We ran r²SCAN on C on O's site next to interstitial Li in monoclinic HfO2 (P21/c) (charge -1, on the O site with 4 Hf at 2.14 to 2.25 Å, atom: C with 1 Li at 2.13 Å, 4 Hf at 2.13 to 2.18 Å and 3 O at 2.67 to 2.73 Å, part of the defect) and found that its Bader charge of C (ground state) is -1.90 e.
When one HF molecule in non-crystalline SiOₓ of composition x = 1.75 (Si40O70 cell) (at the minimum-energy site of one simulation cell, centre 2.74 Å from the closest atom of the guest-free glass, closest contact H···O = 1.77 Å) is calculated with PBE0-D3(BJ) on r²SCAN+rVV10 geometries (remark: not checked against measurements; the glass is a bond-switching model), the solution energy (from the free gas, negative if bound) is -0.37 eV.
When the S_{Si} defect in elemental silicon (charge +1, spin 1/2, about Td symmetry, nucleus: Si with 4 Si at 2.36 to 2.37 Å, 5.87 Å from the atom with the most spin, mean of 12 alike) is calculated with HSE06 (remark: the isotropic part lacks core polarization), the isotropic ²⁹Si hyperfine coupling a is -12.4 MHz and the axial ²⁹Si hyperfine coupling b (A∥ = a + 2b) is -0.40 MHz.
We ran r²SCAN+rVV10//rev-vdW-DF2 on the decomposition HCOOH* → HCO* + OH* at 1.8 (EtCp) nm⁻² precoverage on Ru(10-15) (lateral cell area: 1.69 nm²) (remark: not checked against measurements; an adsorbed state may be short-lived) and found that its reaction energy (each species adsorbed separately) is -0.85 eV.
When Cu substituting for Si at the Σ5 (310)[001] symmetric tilt grain boundary in fluorite NiSi2 (solute coverage of one atom per 0.92 nm²) is calculated with RPBE (remark: not checked against measurements; may depend strongly on the coverage; the fracture surfaces are metastable; the cut leaves faces that lie above the crystal's plain ones), the Rice-Wang change in the work of separation per solute atom (negative if embrittling) (solute left where the cleavage finds it) is 0.61 eV.
We ran transition-state theory on PBEsol with r²SCAN+rVV10's prefactor on a single Al atom adsorbed on Ag(111) at a biaxial strain of −1.5% (remark: not checked against measurements; only a scale, as the barrier is under 3 kT) and found that its rate per path of hopping in the easiest direction (25 °C) is 1.5e+11 s⁻¹, its rate per path of hopping in the easiest direction (100 °C) is 2.7e+11 s⁻¹, its rate per path of hopping in the easiest direction (250 °C) is 5.1e+11 s⁻¹ and its rate per path of hopping in the easiest direction (400 °C) is 7.2e+11 s⁻¹.
We ran r²SCAN on HSE06 geometries on the C_{O}–Y_{Al} pair in alpha-aluminum(III) oxide (charge 0, spin 1, about C1 symmetry, nucleus: C with 3 Al at 1.93 to 2.10 Å and 1 Y at 2.35 Å, part of the defect and with the most spin) (remark: in a test radical the isotropic part was over 25% off the all-electron value) and found that its isotropic ¹³C hyperfine coupling a is 82.6 MHz and its axial ¹³C hyperfine coupling b (A∥ = a + 2b) is -35.3 MHz.
When one Ni adatom on O/TiN(111) (θ_O = 1 ML, O on the sites of the next N layer) is calculated with rev-vdW-DF2 (remark: the same calculation in r2SCAN+rVV10 missed its lab check on barriers; an idealized termination), the hopping diffusion barrier in the easiest direction is 0.463 eV.
We ran r²SCAN+rVV10 on non-polar orthorhombic (Pbcn) HfO2 with Ba on 6.25% of the cation sites and Mo on 6.25% of the cation sites (stress-free, one quasi-random Hf28Ba2Mo2O64 cell) and found that its effective coordination number of Ba is 6.9, its mean bond length of Ba is 2.545 Å, its effective coordination number of Hf is 5.7, its mean bond length of Hf is 2.086 Å, its effective coordination number of Mo is 5.1 and its mean bond length of Mo is 1.885 Å.
When initially bare 4H-SiC(11-20), after adsorbing 3.7 S per nm² (1.07 nm² cell) is calculated with r²SCAN+rVV10 (remark: this method missed its lab check on level shifts), the highest occupied level of the slab's upper half (relative to vacuum) is -5.61 eV and the lowest unoccupied level of the slab's upper half (relative to vacuum) is -3.95 eV.
We ran RPBE on rescaled r²SCAN geometries on cleavage on the (110) plane of Pt2Si (I4/mmm) (cut between atomic planes 1.39 Å apart, with Pt outermost on one side and Si on the other) (remark: not checked against measurements) and found that its relaxed work of separation (both faces together, in the 1×1 cell) is 3.30 J/m², its rigid work of separation (both faces together, unrelaxed) is 3.50 J/m² and its peak traction (in rigid separation, estimated at r2SCAN's peak opening) is 26.7 GPa.
When the C_{O}–V_{O} pair in α-quartz silicon(IV) oxide (P3221) (overall spin moment 0 μB when the defect charge is +2, 1 μB when it is +1) is calculated with r²SCAN (remark: an unsure charge correction; this method missed its lab check), the transition level above valence band (+2/+1) is 0.26 eV and the transition level below conduction band (+2/+1) is 6.35 eV.